DFT results

Within r²SCAN with HSE06 band edges, a Sr-on-Rb substitution in RbBaScSi₃O₉ in P2₁/c, No. 14 (remark: further charges may be stable) is found to have a number of unpaired electrons (q = +1) of 0.00 and a number of unpaired electrons (q = 0) of 1.
The (11-21) surface of Ni2Si in P-62m (ending in 2 Si over 2 Ni) was studied in r2SCAN meta-GGA, where its work function φ equals 5.04 eV. Measurements on Ni2Si (Pnma) find a work function of 4.9 eV.
Within DD-RSH-CAM, Ta in an interstitial position in β-Si₃N₄ is found to have a charge-state transition level (+/0) referenced to the VBM of 4.53 eV, a charge-state transition level (+/0) under the CBM of 2.39 eV, a charge-state transition level (0/−) referenced to the VBM of 6.07 eV and a charge-state transition level (0/−) under the CBM of 0.84 eV.
BaMgAu₂Zn₂ (101̄0) in P3̄m1, No. 164 (AuZn-terminated, with BaMg beneath) was studied in r2SCAN meta-GGA, where its mean in-plane tensile surface stress equals -0.2 N/m.
Within HSE06 hybrid DFT, Al on La's site next to a vacancy of La in hexagonal La2O3 in P-3m1 (remark: the host may rearrange around Al_La–v_La(-1); Al_La–v_La can rearrange into a lower defect; the host may rearrange around v_La(-1)) is found to have a binding energy (Al(La)⁰ + V(La)⁻ -> (Al(La)–V(La))⁻, isolated defects minus complex) of 0.42 eV.
A Be-on-B substitution in Ba₂BN₂F in Pnma, No. 62 was studied in r²SCAN with HSE06 band edges, where its photoluminescence linewidth at 300 K for recombination of a conduction-band electron with the defect in charge state 0 equals 0.47 eV.
A N self-interstitial in orthorhombic Zr₃N₄ (equilibrated with the crystal's decomposition phases) was studied in r²SCAN with HSE06 band edges (remark: further charges may be stable), where its defect formation energy at mid-gap equals 3.59 eV.
α-Na₃AlH₆ (101̄) (H-terminated, with H beneath, from the bulk band edges) was studied in HSE06 hybrid DFT, where its EA equals 1.41 eV.
Within r²SCAN+rVV10, TaSe₃ (101̄) in P2₁/m, No. 11 (Se-terminated, with Se and Se beneath) is found to have a work of cleavage of 25.4 meV/Å² and a mean in-plane tensile surface stress of 0.1 N/m.
Within r²SCAN+rVV10, Bi₃O₂S₃ (118) in I4/mmm, No. 139 (S-terminated, with Bi, Bi and O₂S₂ beneath, from the bulk band edges) is found to have an ionization potential (IP) of 4.57 eV.
Ca at infinite dilution in CrNb₄S₈ in P6₃/mmc, No. 194 was studied in r2SCAN meta-GGA (remark: it replaces Cr), where its dissolution energy at saturation equals 1.35 eV and its volume difference relative to the pure host equals 19.1 Å³ per solute atom.
ZnBe₃O₄ (103) in I4̄2m, No. 121 (terminated by half a layer of O, with Zn beneath, from the bulk band edges) was studied in r2SCAN meta-GGA, where its ionization potential (IP) equals 6.83 eV.
F on S's site in Zn2SeS in P-4m2 (in the growth that favours it most) was studied in r²SCAN with HSE06 band edges, where its E_f(q = +1, EF = E_VBM) equals -0.35 eV, its E_f(q = 0, EF = E_VBM) equals 2.15 eV and its E_f(q = -1, EF = E_VBM) equals 3.83 eV.
BaSr₃Ti₄O₁₂ (101) in P4/mmm, No. 123 (terminated by half a layer of BaO, with TiO₂ beneath, from the bulk band edges) was studied in HSE06 hybrid DFT, where its EA equals 2.29 eV.
Within r²SCAN with HSE06 band edges, a N-on-S substitution in CuCdGaS₃ in Cm, No. 8 (site 2a: 0.15 0 0.87) (remark: further charges may be stable) is found to have a number of unpaired electrons (q = 0) of 1 and a number of unpaired electrons (q = -1) of 0.00.
Within r2SCAN meta-GGA, Mn₅Ge₂ (110) in Ibam, No. 72 (Mn-terminated, with Ge beneath) is found to have a surface energy per unit area of 1.27 J/m2.